Calculated properties

Within r²SCAN, Ni4MgLa2Si3 [P-4m2] is found to have an energy width ΔE of the hyperbolic window of 0.00 eV and an interband ε2 averaged over 800–2500 nm of 33.

Within r2SCAN shifted to the HSE06 gap, Bi2O3 [P42/nmc] is found to have a n⊥c (λ = 589 nm) of 2.50 and a refractive index n in the crystallographic c direction at λ = 589 nm of 2.51. When Bi2O3 (P21/c) is measured, the refractive index is 2.45 (at 589 nm). When Bi2O3 (α (bismite), P21/c) is measured, the refractive index is 2.42 (at 589 nm).

MnSiN2 [Pna21] was studied in r²SCAN, where its G equals 97.0 GPa, its Young's modulus (Y) equals 249 GPa, its negative ratio of transverse to axial strain equals 0.28, its mass density equals 4.31 g/cm³, its bulk modulus −V(∂P/∂V) equals 193 GPa and its universal anisotropy index A^U equals 0.10. Measurements on it find a density of 4.22 g/cm³ (β-NaFeO2 type, directly measured, not X-ray).

Within r²SCAN, Ag2PtMg3 [P-3m1] is found to have a compression modulus of 88 GPa.

Ba6Bi6O17 [Immm] was studied in r²SCAN, where its plasma frequency equals 1.80 eV, its root-mean-square Fermi velocity equals 4.34 ×10⁵ m/s, its λ × ρ0 equals 74.9 ×10⁻¹⁶ Ω m², its minimum plasma energy ħω_p equals 1.20 eV, its maximum plasma energy ħω_p equals 2.35 eV and its product of bulk resistivity and mean free path (ρ0λ) along the optimal axis equals 52.1 ×10⁻¹⁶ Ω m².

Within r²SCAN, Sc5Si2Sb [I4/mcm] is found to have a Sc 3d partial density of states at the Fermi level per eV per Sc atom of 0.97, a Si 3p partial density of states at the Fermi level per eV per Si atom of 0.15, a Sb 5s partial density of states at the Fermi level per eV per Sb atom of 0.009 and a Sb 5p partial density of states at the Fermi level per eV per Sb atom of 0.053.

Au7Ag [Fm-3m] was studied in r²SCAN, where its real dielectric function ε1(633 nm) equals -11 and its absorptive part ε2 of the complex permittivity for 633 nm light equals 1.3.

Within r2SCAN+U, Np3RbCs4O12 [I4/mmm] is found to have a hull distance of 28 meV per atom and a mass density of 6.95 g/cm³.

NiFe3 [P4/mmm] was studied in r2SCAN with spin–orbit coupling, where its spin magnetization equals 2.26 T.

Within r2SCAN+rVV10, AgLiTeCl6 [P-31c] is found to have a Cl 3p-band center vs. VBM (occupied states) of -2.64 eV.

ZnAg3Na2 [R-3m] was studied in r²SCAN, where its plasma frequency equals 4.77 eV, its root-mean-square Fermi velocity equals 8.14 ×10⁵ m/s, its λ × ρ0 equals 18.6 ×10⁻¹⁶ Ω m², its minimum plasma energy ħω_p equals 4.59 eV, its maximum plasma energy ħω_p equals 5.11 eV and its product of bulk resistivity and mean free path (ρ0λ) along the optimal axis equals 16.2 ×10⁻¹⁶ Ω m².

Fe6ZrGe6 [P6/mmm] was studied in r²SCAN, where its net magnetic moment μ equals 0.0 μB per atom.

ZnTl2RbBr5 [I4/mcm] was studied in r2SCAN with spin–orbit coupling, where its valence-band spin-splitting energy equals 0.00 meV, its spin-splitting parameter α of the valence band equals 0.00 eV Å, its conduction-band spin splitting equals 0.00 meV and its conduction band spin splitting parameter αc equals 0.00 eV Å.

CdTl2Rb2F6 [C2/m] was studied in r²SCAN, where its splitting of the top two valence bands equals 0.28 eV.

Within r2SCAN+rVV10 shifted to the HSE06 gap, Ta4Rb6S25 [C2/c] is found to have a long-wavelength index of refraction of 2.26, an ε∞ of 5.10, a n at 589 nm of 2.40, a long-wavelength refractive-index anisotropy of 0.122, an optical anisotropy Δn (589 nm) of 0.157 and an optical absorption edge at 1 μm⁻¹ (direct transitions only) of 2.73 eV.

Within r²SCAN, ZrRhCuGa [F-43m] is found to have an average net Bader charge per Zr atom of 1.61 e, an average net Bader charge per Rh atom of -1.28 e, an average net Bader charge per Cu atom of -0.38 e and an average net Bader charge per Ga atom of 0.05 e.

CrCuKF6 [P21/c] was studied in r2SCAN+U shifted to the HSE06 gap, where its real part of the refractive index at 589 nm with the electric field 9° off the a axis equals 1.49, its refractive index for 589 nm light polarised parallel to the b-axis equals 1.52 and its refractive index at 589 nm approximately along c* equals 1.54.

Within r²SCAN, Ce4N2Te2S [C2/m] is found to have a net magnetic moment μ of 0.4 μB per atom.

Within r²SCAN, Zr4Hf [Imma] is found to have an abs. cross section per particle volume (small sphere in water, 400–700 nm) of 13 μm²/μm³ and an abs. cross section per particle volume (small sphere in water, 700–1350 nm) of 4.8 μm²/μm³.

La5Ag2Au5 [C2/m] was studied in r²SCAN, where its reflectivity (450 nm) equals 46 %, its reflectivity (550 nm) equals 58 %, its reflectivity (633 nm) equals 64 % and its reflectivity (650 nm) equals 64 %.

Within r²SCAN, Zr2Mg2Sc [I4/mmm] is found to have an ε2 at 3 eV excluding the intraband (Drude) term of 13 and an ε2 at 5 eV excluding the intraband (Drude) term of 4.1.

CsYFeCl6 [C2] was studied in r2SCAN+U+rVV10 shifted to the HSE06 gap, where its long-wavelength index of refraction equals 1.66, its ε∞ equals 2.77, its n at 589 nm equals 1.69, its long-wavelength refractive-index anisotropy equals 0.012, its optical anisotropy Δn (589 nm) equals 0.014 and its V-number equals 38.

PuCe2Cs3Se6 [C2/m] was studied in r2SCAN+rVV10, where its energy separation to the next valence band of the same spin equals 0.00 eV and its energy spacing ΔE between the α- and β-spin valence-band tops equals 1.60 eV.

Within r2SCAN+U, V4O7F5 [P1] is found to have a hole effective mass at 13 degrees from the crystallographic a direction of 17 mₑ.

Within r²SCAN, Bi4Pd15Sb [P4/mmm] is found to have a Pd–Pd nearest-neighbor distance of 2.81 angstrom, a nearest-neighbour Pd–Sb distance of 2.81 angstrom and a nearest-neighbour Pd–Bi distance of 2.89 angstrom.

Ge3As2P [C2/m] was studied in r2SCAN+rVV10 shifted to the HSE06 gap, where its real part of the refractive index at 589 nm with the electric field 5° off the a axis equals 3.84, its refractive index for 589 nm light polarised parallel to the b-axis equals 4.07 and its refractive index at 589 nm approximately along c* equals 4.38.

Na2MgTeS4 [Imma] was studied in r²SCAN, where its CBM effective mass equals 0.31 mₑ.

Within r²SCAN, In6GaSn [P-1] is found to have a mean atoms-in-molecules (AIM) basin volume for In of 25.8 Å³, a mean atoms-in-molecules (AIM) basin volume for Ga of 22.8 Å³ and a mean atoms-in-molecules (AIM) basin volume for Sn of 29.5 Å³.

PtAsS [Pca21] was studied in r²SCAN, where its λ at the reflectance dip equals 670 nm and its reflectance at the local minimum of the reflection spectrum equals 31 %.

Ir5Co3 [C2/c] was studied in r²SCAN, where its electronic density of states at the Fermi level N(EF) equals 0.89 per eV per atom.

Within r²SCAN, Zn3IrSr2Ge4 [P-4m2] is found to have a ρλ along the worst axis of 28.4 ×10⁻¹⁶ Ω m².

Ni2YCaP2 [P-3m1] was studied in r²SCAN, where its electronic density of states at the Fermi level N(EF) equals 0.27 per eV per atom.